Computed values

## Si(100)-(2×1), with one F on each dimer atom, etch step F2(g) → F (on a further Si) + F (on its neighbour Si and the site's own Ge), with the surface's Si-Ge (the named bond) parted (the first reaction of F2 near the Ge-Si back bond of (*Si)2(*SiF)GeF; Ge in place of the reacting Si atom), 1.18 nm² cell
HSE06-D3(BJ)//r2SCAN+rVV10 results
remark: r2SCAN+rVV10 missed its lab check on barriers; another bond may react more easily
activation barrier (from the adsorbed state): 0.12 eV
transition-state energy (relative to the separated reactants): 0.14 eV
reverse barrier: 5.43 eV
overall barrier (largest rise from any state to a later one): 0.14 eV

## Si0.5Ge0.5(100)-(2×1), with one H on each dimer atom, etch step (*Ge)2(*SiH)GeH + H2O(g) → (*Ge)2GeH(OH) + *SiH2 (H2O breaking the Ge-Si dimer bond), 1.22 nm² cell
ωB97M-V//r2SCAN+rVV10 results
remark: r2SCAN+rVV10 missed its lab check on barriers; one random arrangement of the alloy
activation barrier (from the adsorbed state): 1.72 eV
transition-state energy (relative to the separated reactants): 1.46 eV
reverse barrier: 1.58 eV
overall barrier (largest rise from any state to a later one): 1.72 eV

## H-covered Ge(001)-2×1, reaction Ge2H6(g) + H* → GeH3* + GeH4(g) (exchange with a surface group; the molecule's Ge atom gives one of its own H atoms to the leaving group, and takes the surface's) at a surface Ge atom, 2.56 nm² cell
r2SCAN+rVV10 results
remark: not checked against measurements
activation barrier (from the adsorbed state): 1.63 eV
transition-state energy (relative to the separated reactants): 1.25 eV
reverse barrier (from the adsorbed products): 1.75 eV
overall barrier (largest rise from any state to a later one, desorption included): 1.63 eV

## clean Ru(0001) surface, reaction CHO2* → H* + CO2 at a full inhibitor layer of HCOOH (bound by HCOOH → CHO2* + ½ H2; 7.6 per nm²), 1.57 nm² cell
r2SCAN+rVV10 results
remark: this method missed its lab check on layers' densities and losses; a higher saddle may lie on the way
activation barrier: 0.95 eV

## amorphous HfO2 film surface carrying 6.7 fluorine atoms per nm², ligand transfer F* + SiHCl(CH3)2 → H* + SiFCl(CH3)2, which hands H to a top Hf atom (originally bonded to 5 F and 1 O), 1.19 nm² cell
HSE06-D3(BJ)//r2SCAN+rVV10 results
remark: r2SCAN+rVV10 missed its lab check on barriers; a higher saddle may lie on the way; one patch of a glass that a learned potential made; the barrier may be largely the molecule's release from another site; the surface is metastable, as it has a lower form
activation barrier (from the adsorbed state): 1.55 eV
transition-state energy (relative to the separated reactants): 0.38 eV
reverse barrier (from the adsorbed products): 0.11 eV
overall barrier (largest rise from any state to a later one, desorption included): 1.90 eV

## hydroxylated (101) face of α-cristobalite (SiO2) bearing 4.9 Q³ silanols per nm², etch step (*O)Si(OH)3 + HCOOH(g) → *OH + Si(OCHO)(OH)3(g) (HCOOH breaking the last Si-O back bond; once the site has reacted with 2 H2O), 1.63 nm² cell
HSE06-D3(BJ)//r2SCAN+rVV10 results
remark: r2SCAN+rVV10 missed its lab check on barriers
activation barrier (from the adsorbed state): 1.96 eV
transition-state energy (relative to the separated reactants): 1.09 eV
reverse barrier (from the adsorbed products): 1.40 eV
overall barrier (largest rise from any state to a later one, desorption included): 1.96 eV

## amorphous Al2O3 with 7.2 OH per nm², carrying the product of Mo(cht)(CO)3 → Mo(cht)(CO)2* + CO, reaction Mo(cht)(CO)2* + H2 → Mo(cht)(CO)2(H2) (which leaves the surface), 1.11 nm² cell
optB88-vdW//r2SCAN+rVV10 results
remark: not checked against measurements; one patch of a glass that a learned potential made; the slab has a lower form
activation barrier (from the adsorbed state): 0.86 eV
transition-state energy (relative to the separated reactants): 0.69 eV
reaction energy (from the separated reactants to the adsorbed products): 0.36 eV
reaction energy (from the separated reactants to the separated products): 1.53 eV
desorption energy of the gaseous product: 1.17 eV

## amorphous MoO3 slab with a surface OH density of 4.1 per nm², modeling the native oxide on molybdenum, reaction Hf(NO3)4 → Hf(NO3)3* + NO3*, 1.46 nm² cell
rev-vdW-DF2//r2SCAN+rVV10 results
remark: r2SCAN+rVV10 missed its lab check on barriers; a higher saddle may lie on the way; an unconfirmed saddle; one patch of a glass that a learned potential made
activation barrier (from the adsorbed state): 1.30 eV
transition-state energy (relative to the separated reactants): 0.33 eV